Relaxed structures from a DFT study of these cases:
- the etch step (*O)(*Si)(*SiCl)SiCl + Cl(g) → Si-Cl-Si, with the radical bridging the two atoms whose bond has parted (Cl• breaking the Si-Si dimer bond; O inserted in one of its back bonds) on Si(100)-(2×1), with one Cl on each dimer atom
- the etch step Cl(g) → Cl (on its neighbour Si), with the surface's Si-Si parted (the first reaction of Cl• near the Si-Si dimer bond of (*O)(*Si)(*SiCl)SiCl; O inserted in one of its back bonds) on Si(100)-(2×1), with one Cl on each dimer atom

They can include metastable forms and reference structures, such as a clean host or a free molecule. Learned potentials proposed many of the starting structures, and made any amorphous part.

A slab (Cl9H16OSi56), relaxed in r2SCAN+rVV10 with the first 32 atoms held:
82
Lattice="10.8715 0 0 0 10.8715 0 0 0 25" pbc="T T F"
H 0.805 0.805 6.004
H 6.24 0.804 6
H 1.913 1.913 6.004
H 7.35 1.914 6
H 3.523 3.523 6.004
H 8.958 3.522 6
H 4.63 4.63 6.004
H 10.068 4.632 6
H 0.804 6.24 6
H 6.241 6.241 6.004
H 1.914 7.35 6
H 7.348 7.348 6.004
H 3.522 8.958 6
H 8.959 8.959 6.004
H 4.632 10.068 6
H 10.066 10.066 6.004
Si 0 0 6.927
Si 5.436 0 6.927
Si 2.718 2.718 6.927
Si 8.154 2.718 6.927
Si 0 5.436 6.927
Si 5.436 5.436 6.927
Si 2.718 8.154 6.927
Si 8.154 8.154 6.927
Si 4.077 1.359 8.286
Si 9.513 1.359 8.286
Si 1.359 4.077 8.286
Si 6.795 4.077 8.286
Si 4.077 6.795 8.286
Si 9.513 6.795 8.286
Si 1.359 9.513 8.286
Si 6.795 9.513 8.286
Si 8.134 0.02 9.64
Si 5.456 2.699 9.64
Si 10.867 2.724 9.625
Si 8.147 5.428 9.63
Si 2.697 5.461 9.635
Si 0.034 8.126 9.638
Si 5.414 8.168 9.633
Si 2.731 10.868 9.649
Si 4.074 4.087 10.924
Si 6.772 6.798 10.949
Si 9.53 9.513 10.914
Si 1.373 1.392 10.966
Si 9.494 4.055 10.998
Si 6.784 1.357 11.072
Si 1.369 6.786 11.082
Si 4.082 9.51 11.056
Si 8.151 8.168 12.228
Si 2.71 2.796 12.293
Si 5.417 5.426 12.277
Si 0.019 10.866 12.252
Si 8.181 2.692 12.429
Si 10.814 5.409 12.377
Si 5.434 0.002 12.464
Si 2.732 8.163 12.465
Si 9.558 1.254 13.722
Si 3.953 1.392 13.691
Si 1.221 3.966 13.709
Si 6.823 4.171 13.661
Si 9.455 6.839 13.654
Si 4.259 6.862 13.747
Si 6.906 9.497 13.721
Si 1.316 9.563 13.73
Si 5.444 2.737 14.828
Si 2.179 0.498 14.95
O 1.826 4.962 14.905
Si 7.699 5.951 14.916
Si 10.391 8.588 14.87
Si 8.734 10.312 14.942
Si 0.438 2.154 14.951
Si 6.077 7.721 14.954
Si 3.127 5.729 15.412
Cl 4.337 4.148 16.338
Cl 6.353 1.739 16.35
Cl 8.139 5.355 16.843
Cl 10.701 8.032 16.829
Cl 2.743 0.024 16.881
Cl 0 2.76 16.879
Cl 5.735 8.286 16.912
Cl 8.594 10.608 16.983
Cl 2.751 6.755 17.102

A slab (Cl9H16OSi56, net moment 1 μB), relaxed in r2SCAN+rVV10 with the first 32 atoms held:
82
Lattice="10.8715 0 0 0 10.8715 0 0 0 25" pbc="T T F"
H 0.805 0.805 6.004
H 6.24 0.804 6
H 1.913 1.913 6.004
H 7.35 1.914 6
H 3.523 3.523 6.004
H 8.958 3.522 6
H 4.63 4.63 6.004
H 10.068 4.632 6
H 0.804 6.24 6
H 6.241 6.241 6.004
H 1.914 7.35 6
H 7.348 7.348 6.004
H 3.522 8.958 6
H 8.959 8.959 6.004
H 4.632 10.068 6
H 10.066 10.066 6.004
Si 0 0 6.927
Si 5.436 0 6.927
Si 2.718 2.718 6.927
Si 8.154 2.718 6.927
Si 0 5.436 6.927
Si 5.436 5.436 6.927
Si 2.718 8.154 6.927
Si 8.154 8.154 6.927
Si 4.077 1.359 8.286
Si 9.513 1.359 8.286
Si 1.359 4.077 8.286
Si 6.795 4.077 8.286
Si 4.077 6.795 8.286
Si 9.513 6.795 8.286
Si 1.359 9.513 8.286
Si 6.795 9.513 8.286
Si 8.12 0.028 9.636
Si 10.863 2.729 9.637
Si 2.703 5.445 9.643
Si 8.164 5.415 9.632
Si 0.038 8.117 9.64
Si 5.407 8.189 9.645
Si 5.449 2.707 9.652
Si 2.739 10.856 9.656
Si 6.791 6.803 10.91
Si 9.515 9.51 10.878
Si 1.377 1.379 10.953
Si 4.074 4.083 10.955
Si 9.492 4.052 11.035
Si 6.781 1.365 11.081
Si 1.369 6.762 11.082
Si 4.082 9.526 11.101
Si 8.161 8.167 12.208
Si 10.859 10.859 12.205
Si 2.725 2.746 12.322
Si 5.44 5.454 12.261
Si 10.832 5.388 12.429
Si 5.429 0.043 12.52
Si 8.16 2.701 12.469
Si 2.74 8.123 12.474
Si 1.278 9.543 13.643
Si 9.553 1.231 13.709
Si 1.258 3.919 13.748
Si 6.792 4.195 13.671
Si 9.444 6.84 13.657
Si 6.914 9.489 13.693
Si 3.99 1.45 13.829
Si 4.251 6.806 13.764
Si 2.176 0.39 14.936
O 2.014 4.823 14.898
Si 7.68 5.964 14.935
Si 6.051 7.735 14.927
Si 10.402 8.589 14.879
Si 8.714 10.304 14.94
Si 0.435 2.089 14.969
Si 3.541 5.214 15.318
Si 4.65 3.049 15.489
Cl 6.508 2.605 16.307
Cl 2.648 10.349 16.724
Cl 0.045 7.992 16.777
Cl 5.712 8.379 16.85
Cl 10.729 2.688 16.85
Cl 8.216 5.55 16.874
Cl 8.383 10.715 16.928
Cl 3.415 2.599 17.123
Cl 3.434 5.989 17.2

A slab (Cl9H16OSi56), relaxed in r2SCAN+rVV10 with the first 32 atoms held:
82
Lattice="10.8715 0 0 0 10.8715 0 0 0 25" pbc="T T F"
H 0.805 0.805 6.004
H 6.24 0.804 6
H 1.913 1.913 6.004
H 7.35 1.914 6
H 3.523 3.523 6.004
H 8.958 3.522 6
H 4.63 4.63 6.004
H 10.068 4.632 6
H 0.804 6.24 6
H 6.241 6.241 6.004
H 1.914 7.35 6
H 7.348 7.348 6.004
H 3.522 8.958 6
H 8.959 8.959 6.004
H 4.632 10.068 6
H 10.066 10.066 6.004
Si 0 0 6.927
Si 5.436 0 6.927
Si 2.718 2.718 6.927
Si 8.154 2.718 6.927
Si 0 5.436 6.927
Si 5.436 5.436 6.927
Si 2.718 8.154 6.927
Si 8.154 8.154 6.927
Si 4.077 1.359 8.286
Si 9.513 1.359 8.286
Si 1.359 4.077 8.286
Si 6.795 4.077 8.286
Si 4.077 6.795 8.286
Si 9.513 6.795 8.286
Si 1.359 9.513 8.286
Si 6.795 9.513 8.286
Si 8.134 0.02 9.639
Si 5.456 2.699 9.64
Si 10.867 2.724 9.625
Si 8.147 5.428 9.63
Si 2.697 5.461 9.635
Si 0.034 8.126 9.638
Si 5.414 8.168 9.633
Si 2.731 10.869 9.649
Si 4.074 4.086 10.923
Si 6.772 6.798 10.949
Si 9.53 9.513 10.915
Si 1.373 1.392 10.966
Si 9.494 4.055 10.998
Si 6.784 1.357 11.071
Si 1.369 6.786 11.081
Si 4.082 9.51 11.055
Si 8.151 8.168 12.228
Si 2.71 2.796 12.292
Si 5.417 5.426 12.277
Si 0.019 10.866 12.251
Si 8.182 2.691 12.428
Si 10.815 5.409 12.377
Si 5.434 0.002 12.464
Si 2.732 8.163 12.465
Si 9.558 1.253 13.722
Si 3.953 1.392 13.691
Si 1.222 3.966 13.709
Si 6.824 4.171 13.661
Si 9.455 6.839 13.654
Si 4.259 6.862 13.746
Si 6.906 9.497 13.721
Si 1.317 9.563 13.729
Si 5.445 2.737 14.826
Si 2.179 0.498 14.949
O 1.826 4.961 14.905
Si 7.699 5.951 14.916
Si 10.392 8.588 14.869
Si 8.735 10.311 14.942
Si 0.438 2.154 14.951
Si 6.077 7.72 14.953
Si 3.128 5.728 15.411
Cl 6.354 1.738 16.348
Cl 4.339 4.148 16.336
Cl 8.139 5.354 16.842
Cl 10.702 8.031 16.828
Cl 2.743 0.023 16.881
Cl 0 2.759 16.878
Cl 5.735 8.286 16.912
Cl 8.594 10.607 16.983
Cl 2.753 6.753 17.102

A slab (Cl9H16OSi56, net moment 1 μB), relaxed in r2SCAN+rVV10 with the first 32 atoms held:
82
Lattice="10.8715 0 0 0 10.8715 0 0 0 25" pbc="T T F"
H 0.805 0.805 6.004
H 6.24 0.804 6
H 1.913 1.913 6.004
H 7.35 1.914 6
H 3.523 3.523 6.004
H 8.958 3.522 6
H 4.63 4.63 6.004
H 10.068 4.632 6
H 0.804 6.24 6
H 6.241 6.241 6.004
H 1.914 7.35 6
H 7.348 7.348 6.004
H 3.522 8.958 6
H 8.959 8.959 6.004
H 4.632 10.068 6
H 10.066 10.066 6.004
Si 0 0 6.927
Si 5.436 0 6.927
Si 2.718 2.718 6.927
Si 8.154 2.718 6.927
Si 0 5.436 6.927
Si 5.436 5.436 6.927
Si 2.718 8.154 6.927
Si 8.154 8.154 6.927
Si 4.077 1.359 8.286
Si 9.513 1.359 8.286
Si 1.359 4.077 8.286
Si 6.795 4.077 8.286
Si 4.077 6.795 8.286
Si 9.513 6.795 8.286
Si 1.359 9.513 8.286
Si 6.795 9.513 8.286
Si 8.134 0.02 9.645
Si 5.451 2.702 9.643
Si 10.864 2.729 9.64
Si 8.164 5.422 9.634
Si 2.696 5.46 9.646
Si 0.033 8.125 9.644
Si 5.41 8.164 9.638
Si 2.728 10.87 9.649
Si 4.072 4.083 10.933
Si 6.779 6.785 10.936
Si 9.53 9.511 10.916
Si 1.372 1.386 10.973
Si 9.512 4.075 11.029
Si 4.056 9.499 11.046
Si 6.782 1.358 11.068
Si 1.37 6.792 11.093
Si 8.154 8.158 12.226
Si 2.725 2.783 12.316
Si 5.435 5.405 12.278
Si 0.024 10.847 12.265
Si 8.17 2.726 12.426
Si 10.843 5.424 12.443
Si 5.403 10.85 12.429
Si 2.724 8.167 12.495
Si 9.558 1.287 13.676
Si 3.983 1.372 13.705
Si 6.765 4.116 13.716
Si 4.257 6.824 13.72
Si 9.432 6.846 13.7
Si 6.876 9.492 13.677
Si 1.296 3.992 13.774
Si 1.278 9.542 13.8
Si 0.434 2.16 14.939
Si 5.191 2.911 14.933
Si 7.664 5.919 14.937
Si 6.059 7.72 14.931
Si 10.267 8.655 14.942
Si 8.64 10.407 14.888
Si 2.184 0.498 14.968
O 1.964 4.871 15.005
Si 3.124 5.877 15.492
Cl 2.344 7.515 16.418
Cl 5.893 2.119 16.685
Cl 8.307 0.014 16.857
Cl 2.688 0.109 16.926
Cl 10.842 2.73 16.861
Cl 8.117 5.353 16.861
Cl 5.678 8.306 16.868
Cl 4.213 5.009 16.996
Cl 10.266 8.21 16.956
